Calculated properties

CmHCl2 in R3m
functional: r²SCAN+rVV10
mh (∥ ab): 1.9 m0
hole effective mass along c: 2.0 m0